{"formula": "WIr on AlGaN2(10-10)", "xc": "r2SCAN with HSE06 band edges", "remark": "this method failed its lab check", "electron barrier [eV]": 1.96, "hole barrier [eV]": 2.22}
{"formula": "Cu2AuF8", "sg": "P-1", "xc": "r2SCAN+U+rVV10", "site moments (Cu) [μB]": 1.00}
{"formula": "monoclinic Ba3 P14", "sg": "P2_1/c", "xc": "r2SCAN+SOC", "undoped Seebeck coefficient (best conducting, 900 K) [μV/K]": -671, "undoped Seebeck coefficient (second, 900 K) [μV/K]": -521}
{"formula": "TaO2", "sg": "I41/a", "xc": "HSE06+SOC", "undoped Seebeck coefficient (600 K) [μV/K]": -678}
{"formula": "GaSe2", "sg": "P1", "xc": "r2SCAN+rVV10", "rms displacement along one axis at 298 K (Ga) [Å]": 0.114, "rms displacement along one axis at 298 K (Se) [Å]": 0.117}
{"formula": "monoclinic O5 Ta1 V1", "sg": "P2_1/c", "case": "Cl at the O position (Cl(O)), site 4e at 0.42 0.24 0.55, in the growth that favours it most", "xc": "r2SCAN with HSE06 band edges", "remark": "further charges may be stable", "formation energy with Fermi level in mid gap [eV]": -0.07}
{"formula": "monoclinic Nb1 O6 Os1 Rb1", "sg": "Cm", "xc": "r2SCAN shifted to the HSE06 gap", "direct absorption at 589 nm [per μm]": 14}
{"formula": "orthorhombic As1 Cr1 O1 Si1", "sg": "Pmc2_1", "xc": "r2SCAN meta-GGA", "magnetic moment [μB per atom]": 0.0}
{"formula": "tetragonal Ba1 Pt4 Sn4", "sg": "P4_2/n", "xc": "r2SCAN meta-GGA", "field gradient Vzz (Pt) [×10²¹ V/m²]": -21.6, "field gradient's asymmetry (Pt)": 0.69}
{"formula": "tetragonal Au1 Cu2 Pt1", "sg": "P4/mmm", "xc": "r2SCAN meta-GGA", "field gradient Vzz (Pt) [×10²¹ V/m²]": 7.65, "field gradient's asymmetry (Pt)": 0.00}
{"formula": "alpha-GaPO4", "sg": "P3_121", "case": "at 600 K", "xc": "r2SCAN meta-GGA", "lattice thermal conductivity [W/(m K)]": 2.6, "isotopically pure lattice thermal conductivity [W/(m K)]": 2.6, "lattice thermal conductivity in 100 nm grains [W/(m K)]": 2.1, "lattice thermal diffusivity [mm²/s]": 0.95, "heat capacity weighted anharmonic linewidth percent of frequency": 3.7}
{"formula": "rhombohedral Ba3 Mn1 Pa1 S6", "sg": "R-3c", "xc": "r2SCAN+rVV10", "sizes of spin moments (with spin-orbit coupling, Mn) [μB]": 4.30, "sizes of spin moments (with spin-orbit coupling, Pa) [μB]": 0.85}
{"formula": "rhombohedral Bi6 Ir1 O12", "sg": "R-3", "case": "193Ir Mössbauer spectrum", "xc": "r2SCAN meta-GGA", "quadrupole splitting (Ir) [mm/s]": 0.69, "field gradient Vzz (Ir) [×10²¹ V/m²]": 4.50, "field gradient's asymmetry (Ir)": 0.00}
{"formula": "tetragonal Au1 Mn2", "sg": "I4/mmm", "xc": "r2SCAN meta-GGA", "quadrupole coupling size (Au) [MHz]": 293, "highest NQR line (Au) [MHz]": 146}
{"formula": "BaIr4In2Ge4", "sg": "I-42m", "xc": "r2SCAN meta-GGA", "field gradient Vzz (Ir) [×10²¹ V/m²]": -16.1, "field gradient's asymmetry (Ir)": 0.16}
{"formula": "monoclinic Ag2 S3 Sn1 Te1 Zn1", "sg": "Cm", "xc": "r2SCAN+rVV10", "rms displacement along one axis at 298 K (Ag) [Å]": 0.183, "rms displacement along one axis at 298 K (Zn) [Å]": 0.132, "rms displacement along one axis at 298 K (Sn) [Å]": 0.113, "rms displacement along one axis at 298 K (Te) [Å]": 0.128, "rms displacement along one axis at 298 K (S) [Å]": 0.128}
{"formula": "trigonal Nb7 S8", "sg": "P3m1", "xc": "r2SCAN meta-GGA", "least unscreened plasma energy over polarisations [eV]": 1.50}
{"formula": "K2SrV4O12", "sg": "P4/nbm", "case": "at 300 K", "xc": "r2SCAN meta-GGA", "lattice thermal conductivity [W/(m K)]": 1.4, "isotopically pure lattice thermal conductivity [W/(m K)]": 1.4, "lattice thermal conductivity in 100 nm grains [W/(m K)]": 1.3, "lattice thermal diffusivity [mm²/s]": 0.73, "heat capacity weighted anharmonic linewidth percent of frequency": 3.8}
{"formula": "hexagonal Au1 Rh1 Zr1", "sg": "P6_3/mmc", "xc": "r2SCAN meta-GGA", "field gradient Vzz (Au) [×10²¹ V/m²]": -6.38, "field gradient's asymmetry (Au)": 0.00, "quadrupole coupling size (Au) [MHz]": 84.3, "highest NQR line (Au) [MHz]": 42.2}
{"formula": "La2IrPd3Ga4", "sg": "P-4m2", "xc": "r2SCAN meta-GGA", "field gradient Vzz (Ir) [×10²¹ V/m²]": 5.17, "field gradient's asymmetry (Ir)": 0.00}
{"formula": "cubic Co1 Ga1 Ir1 Mn1", "sg": "F-43m", "xc": "r2SCAN+SOC", "orbital moments (spins along [1 −1 1], Mn) [μB]": 0.038, "orbital moments (spins along [1 −1 1], Co) [μB]": 0.025, "orbital moments (spins along [1 −1 1], Ga) [μB]": -0.007, "orbital moments (spins along [110], Mn) [μB]": 0.045, "orbital moments (spins along [110], Co) [μB]": 0.017}
{"formula": "tetragonal Ga1 Sc5 Si2", "sg": "I4/mcm", "xc": "r2SCAN meta-GGA", "electrons outside the atoms per formula unit": 0.07}
{"formula": "monoclinic Ir1 Sn2 Sr2", "sg": "C2/m", "case": "193Ir Mössbauer spectrum", "xc": "r2SCAN meta-GGA", "quadrupole splitting (Ir) [mm/s]": 2.62, "field gradient Vzz (Ir) [×10²¹ V/m²]": 16.9, "field gradient's asymmetry (Ir)": 0.10}
{"formula": "half-Heusler TiPtSn", "sg": "F-43m", "case": "holes", "xc": "HSE06+SOC", "Seebeck coefficient at 900 K (doping 1e+18 per cm³) [μV/K]": 692, "Seebeck coefficient at 900 K (doping 1e+19 per cm³) [μV/K]": 570, "Seebeck coefficient at 900 K (doping 1e+20 per cm³) [μV/K]": 374, "Seebeck coefficient at 900 K (doping 1e+21 per cm³) [μV/K]": 190}
{"formula": "Ba2Rh2Zn", "sg": "R-3m", "xc": "r2SCAN+rVV10", "magnetic moment [μB per atom]": 0.0}
{"formula": "PtSn4 on β-Ga2O3(001)", "xc": "r2SCAN meta-GGA", "interface energy [J/m²]": 1.02}
{"formula": "HgMo6S8", "sg": "R-3", "xc": "r2SCAN meta-GGA", "field gradient Vzz (Hg) [×10²¹ V/m²]": -51.2, "field gradient's asymmetry (Hg)": 0.00, "quadrupole coupling size (Hg) [MHz]": 479, "highest NQR line (Hg) [MHz]": 239}
{"formula": "film of stannite Ag2ZnSnS4(001) on pyrochlore La2Sn2O7(100)", "xc": "r2SCAN+rVV10", "work of separation [J/m²]": 1.17}
{"formula": "monoclinic HfO2", "sg": "P2_1/c", "case": "O–H defect pair (O(i)–H(i))", "xc": "HSE06 hybrid DFT", "binding energy (positive if they attract) (H_i(+1) + O_i(+2) → H_i–O_i(+3)) [eV]": -0.25}
{"formula": "ScMgPt2", "sg": "Cmmm", "xc": "r2SCAN meta-GGA", "field gradient Vzz (Pt) [×10²¹ V/m²]": -13.2, "field gradient's asymmetry (Pt)": 0.17}
{"formula": "tetragonal Cu1 Mn1 Rb1 Te2", "sg": "I-4m2", "xc": "r2SCAN+rVV10", "rms displacement along one axis at 0 K (Rb) [Å]": 0.055, "rms displacement along one axis at 0 K (Cu) [Å]": 0.059, "rms displacement along one axis at 0 K (Mn) [Å]": 0.051, "rms displacement along one axis at 0 K (Te) [Å]": 0.042}
{"formula": "triclinic Se1 Te1", "sg": "P1", "case": "I at the Se position (I(Se)), site 1a at 0.5 0.23 0.68", "xc": "HSE06 hybrid DFT", "transition level above valence band (+1/0) [eV]": 0.86, "transition level below conduction band (+1/0) [eV]": 0.16, "transition level above valence band (0/-1) [eV]": 0.96, "transition level below conduction band (0/-1) [eV]": 0.06}